CuZn2GaTe4 (copper zinc gallium telluride) (No. 121) by r2SCAN with spin-orbit coupling -> energy separation between the valence-band maximum and the split-off band in r2SCAN 0.622 eV, r2SCAN spin splitting at the valence band maximum 0.000 meV, linear spin-splitting coefficient at the valence band maximum (r2SCAN) 0.06 eV Å, proportion of Rashba-type spin texture at the VB edge calculated with r²SCAN 0.00 %, r2SCAN share of the spin texture along one axis near the VBM 50 %
AgInTeSe (No. 24) by r2SCAN with spin-orbit coupling -> energy separation between the valence-band maximum and the split-off band in r2SCAN 0.449 eV, r2SCAN spin splitting at the valence band maximum 13 meV, linear spin-splitting coefficient at the valence band maximum (r2SCAN) 0.24 eV Å, proportion of Rashba-type spin texture at the VB edge calculated with r²SCAN 0.00 %, r2SCAN share of the spin texture along one axis near the VBM 99 %
Cu3TaTe4 (copper tantalum telluride) (No. 215) by r2SCAN with spin-orbit coupling -> energy separation between the valence-band maximum and the split-off band in r2SCAN 0.264 eV, r2SCAN spin splitting at the valence band maximum 0.000 meV, conduction-band-edge spin splitting calculated with r²SCAN 44 meV, r2SCAN k-linear spin-splitting coefficient at the CBM 0.50 eV Å, r2SCAN Rashba fraction of the CBM spin texture 0.00 %
MgCd2ZnTe4 (magnesium cadmium zinc telluride) (No. 82) by r2SCAN with spin-orbit coupling -> energy separation between the valence-band maximum and the split-off band in r2SCAN 0.837 eV, r2SCAN spin splitting at the valence band maximum 0.000 meV, conduction-band-edge spin splitting calculated with r²SCAN 0.000 meV, r2SCAN k-linear spin-splitting coefficient at the CBM 0.03 eV Å, r2SCAN Rashba fraction of the CBM spin texture 0.00 %